TaTiRu2 [P4/mmm], +3% shear strain between [110] and [001] by DFT-PBEsol (remark: doubtful) => DOS near E_F (about ±0.2 eV) 0.854 states/eV per atom
cubic AlPt₃, under biaxial strain of -0.8% in the (001) plane by DFT-r2SCAN => DOS near E_F (about ±0.2 eV) 0.643 states/eV per atom, avg. Fermi velocity v_F 4.012 10⁵ m/s, E_strain 2.151 meV atom⁻¹, mean biaxial stress (tension positive) -2.943 GPa
Cu3Mn3BiSb2 [P3m1] by DFT-PBE => DOS near E_F (about ±0.2 eV) 0.504 states/eV per atom, spin polarization P close to the Fermi level -28.49 %, largest on-site spin moment 3.872 μB
Ag₃CuPd₂Sn₂ [Pm] by PW91 => DOS near E_F (about ±0.2 eV) 0.358 states/eV per atom
AgAuBa₂Sb₂ [P6̄m2] by r2SCAN+D3(BJ) (remark: doubtful) => DOS near E_F (about ±0.2 eV) 0.029 states/eV per atom
β-PtTi by DFT-PBE => DOS near E_F (about ±0.2 eV) 1.441 states/eV per atom, avg. Fermi velocity v_F 3.839 10⁵ m/s
Al₂NiRh [P4/mmm] by DFT-PBEsol => DOS near E_F (about ±0.2 eV) 0.418 states/eV per atom, avg. Fermi velocity v_F 4.801 10⁵ m/s
MoNb₂W₂ [C2/m], under biaxial strain of -3% in the (001) plane by DFT (LDA) => DOS near E_F (about ±0.2 eV) 0.493 states/eV per atom, E_strain 32.53 meV atom⁻¹, mean biaxial stress (tension positive) -11.04 GPa
bct In, under biaxial strain of +1.2% in the (001) plane by DFT-PBE => DOS near E_F (about ±0.2 eV) 0.470 states/eV per atom, avg. Fermi velocity v_F 14.23 10⁵ m/s, mean biaxial stress (tension positive) 0.444 GPa
InMn₂Ni₄Sb [R3̄m], under biaxial strain of +0.5% in the (0001) plane by DFT-PBE => DOS near E_F (about ±0.2 eV) 0.643 states/eV per atom, spin polarization P close to the Fermi level -27.70 %, largest on-site spin moment 3.617 μB, E_strain 0.537 meV atom⁻¹, mean biaxial stress (tension positive) 1.305 GPa
NbSSe, sheet, +1.5% biaxial strain in its plane by AM05 => DOS near E_F (about ±0.2 eV) 0.957 states/eV per atom, E_strain 6.408 meV atom⁻¹, avg. in-plane σ_2D (tension > 0) 1.934 N/m
GeIn₆S [P6̄m2], under 0.5 GPa by DFT (LDA) => DOS near E_F (about ±0.2 eV) 0.392 states/eV per atom